Computed values

r²SCAN predicts that AgRhF₄ (silver rhodium fluoride) in Cmmm has a band gap pressure coefficient of -23.1 meV/GPa, a calculated volume deformation potential of the band gap a_V of 1.16 eV, a calculated volume deformation potential of the minimum direct band gap of 0.76 eV and a bulk modulus (K) of 50.1 GPa.
r²SCAN+U predicts that Cu₃Mn₂O₈ (copper manganese oxide) in P-1 has a band gap pressure coefficient of -20.3 meV/GPa, a calculated volume deformation potential of the band gap a_V of 1.27 eV, a calculated volume deformation potential of the minimum direct band gap of 1.22 eV, a slope of ln(magnetic moment) vs. ln(volume) of -0.07 and a bulk modulus (K) of 62.3 GPa.
r²SCAN gives Cu₅Sc₅O₁₃ (copper scandium oxide) in P1 a band gap pressure coefficient of -2.5 meV/GPa, a calculated volume deformation potential of the band gap a_V of 0.36 eV, a calculated volume deformation potential of the minimum direct band gap of 0.30 eV, a slope of ln(magnetic moment) vs. ln(volume) of 1.82 and a bulk modulus (K) of 147 GPa.
r²SCAN+rVV10 predicts that intermetallic Sr₂ZnBi₂ in Pbcm has a band gap pressure coefficient of -51.8 meV/GPa, a calculated volume deformation potential of the band gap a_V of 1.78 eV and a bulk modulus (K) of 34.3 GPa.
r²SCAN+U predicts that AgNiF5 in C2/c has a band gap pressure coefficient of -35.8 meV/GPa, a calculated volume deformation potential of the band gap a_V of 1.51 eV, a calculated volume deformation potential of the minimum direct band gap of 1.37 eV, a slope of ln(magnetic moment) vs. ln(volume) of -0.03 and a bulk modulus (K) of 42.3 GPa.
r²SCAN+rVV10 gives Bi₂CuF₁₂ (bismuth copper fluoride) in P-1 a band gap pressure coefficient of -29.1 meV/GPa, a calculated volume deformation potential of the band gap a_V of 0.82 eV, a calculated volume deformation potential of the minimum direct band gap of 0.84 eV, a slope of ln(magnetic moment) vs. ln(volume) of -0.14 and a bulk modulus (K) of 28.3 GPa.
r²SCAN+U predicts that SrCr₂P₄O₁₄ in P-1 has a band gap pressure coefficient of 38.6 meV/GPa, a calculated volume deformation potential of the band gap a_V of -3.01 eV, a calculated volume deformation potential of the minimum direct band gap of -2.40 eV, a slope of ln(magnetic moment) vs. ln(volume) of 0.03 and a bulk modulus (K) of 77.8 GPa.
r²SCAN predicts that Ca₂Mg₂CuP₃ (calcium magnesium copper phosphide) in P6₃/mmc has a band gap pressure coefficient of -23.4 meV/GPa, a calculated volume deformation potential of the band gap a_V of 1.56 eV and a bulk modulus (K) of 66.6 GPa.
r²SCAN gives Mg₂ZrSnO₆ (magnesium zirconium tin oxide) in R3 a band gap pressure coefficient of 37.0 meV/GPa, a calculated volume deformation potential of the band gap a_V of -6.27 eV, a calculated volume deformation potential of the minimum direct band gap of -5.92 eV and a bulk modulus (K) of 169 GPa.
r²SCAN+rVV10 gives C7H7NO6Sr in P-1 a band gap pressure coefficient of -49.3 meV/GPa, a calculated volume deformation potential of the band gap a_V of 1.30 eV, a calculated volume deformation potential of the minimum direct band gap of 1.15 eV and a bulk modulus (K) of 26.3 GPa.
r²SCAN+U predicts that ZrTaVO₆ (zirconium tantalum vanadium oxide) in P4₂nm has a band gap pressure coefficient of -6.3 meV/GPa, a calculated volume deformation potential of the band gap a_V of 1.39 eV, a calculated volume deformation potential of the minimum direct band gap of 1.39 eV, a slope of ln(magnetic moment) vs. ln(volume) of 0.20 and a bulk modulus (K) of 222 GPa.
r²SCAN predicts that Ru₂OF₅ in P3₁21 has a band gap pressure coefficient of 4.8 meV/GPa, a calculated volume deformation potential of the band gap a_V of -0.26 eV, a calculated volume deformation potential of the minimum direct band gap of -0.21 eV, a slope of ln(magnetic moment) vs. ln(volume) of 0.48 and a bulk modulus (K) of 55.0 GPa.
r²SCAN+rVV10 gives SnGa₄Sb₂Se in I-42m a band gap pressure coefficient of 112 meV/GPa, a calculated volume deformation potential of the band gap a_V of -5.96 eV, a calculated volume deformation potential of the minimum direct band gap of -5.96 eV and a bulk modulus (K) of 53.4 GPa.
r²SCAN predicts that Ba3ZnRuIrO9 in P-3m1 has a band gap pressure coefficient of -6.0 meV/GPa, a calculated volume deformation potential of the band gap a_V of 0.71 eV, a calculated volume deformation potential of the minimum direct band gap of 0.71 eV, a slope of ln(magnetic moment) vs. ln(volume) of 0.41 and a bulk modulus (K) of 119 GPa.
r²SCAN+U predicts that MnCoTeO₆ in P4₂nm has a band gap pressure coefficient of 12.2 meV/GPa, a calculated volume deformation potential of the band gap a_V of -2.45 eV, a calculated volume deformation potential of the minimum direct band gap of -3.72 eV, a slope of ln(magnetic moment) vs. ln(volume) of 0.32 and a bulk modulus (K) of 202 GPa.
r²SCAN gives ZnCu₂SiTeSe₃ in Cm a band gap pressure coefficient of 55.4 meV/GPa, a calculated volume deformation potential of the band gap a_V of -3.70 eV, a calculated volume deformation potential of the minimum direct band gap of -3.70 eV and a bulk modulus (K) of 66.9 GPa.
r²SCAN+rVV10 gives LaI₃ (lanthanum iodide) in Cmcm a band gap pressure coefficient of -171 meV/GPa, a calculated volume deformation potential of the band gap a_V of 3.11 eV, a calculated volume deformation potential of the minimum direct band gap of 1.79 eV and a bulk modulus (K) of 18.2 GPa.
r²SCAN predicts that Rb₃GdB₂O₆ in P-3m1 has a band gap pressure coefficient of 144 meV/GPa, a calculated volume deformation potential of the band gap a_V of -6.03 eV, a calculated volume deformation potential of the minimum direct band gap of -6.03 eV, a slope of ln(magnetic moment) vs. ln(volume) of 0.01 and a bulk modulus (K) of 41.8 GPa.
r²SCAN predicts that Na₅H₇Se₄O₁₈ in P-1 has a band gap pressure coefficient of 21.7 meV/GPa, a calculated volume deformation potential of the band gap a_V of -0.75 eV, a calculated volume deformation potential of the minimum direct band gap of -0.65 eV and a bulk modulus (K) of 34.4 GPa.
r²SCAN+rVV10 gives K₂AgSb (potassium silver antimonide) in Cmcm a band gap pressure coefficient of -0.8 meV/GPa, a calculated volume deformation potential of the band gap a_V of 0.02 eV, a calculated volume deformation potential of the minimum direct band gap of 0.39 eV and a bulk modulus (K) of 21.0 GPa.
r²SCAN+rVV10 predicts that CH₂N₄O in P4₁2₁2 has a band gap pressure coefficient of -116 meV/GPa, a calculated volume deformation potential of the band gap a_V of 1.65 eV, a calculated volume deformation potential of the minimum direct band gap of 1.63 eV and a bulk modulus (K) of 14.2 GPa.
r²SCAN predicts that orthorhombic silver gallium sulfide has a band gap pressure coefficient of 45.7 meV/GPa, a calculated volume deformation potential of the band gap a_V of -3.08 eV, a calculated volume deformation potential of the minimum direct band gap of -3.08 eV and a bulk modulus (K) of 67.2 GPa. As measured, AgGaS2 (chalcopyrite, I-42d) has a bulk modulus of 67 GPa.
r²SCAN predicts that MgRuNbO₆ (magnesium ruthenium niobium oxide) in P4₂nm has a band gap pressure coefficient of -5.8 meV/GPa, a calculated volume deformation potential of the band gap a_V of 1.09 eV, a calculated volume deformation potential of the minimum direct band gap of 0.52 eV, a slope of ln(magnetic moment) vs. ln(volume) of 0.12 and a bulk modulus (K) of 188 GPa.
r²SCAN gives La₆MgSn₂S₁₄ (lanthanum magnesium tin sulfide) in P3 a band gap pressure coefficient of -18.7 meV/GPa, a calculated volume deformation potential of the band gap a_V of 1.10 eV and a bulk modulus (K) of 58.9 GPa.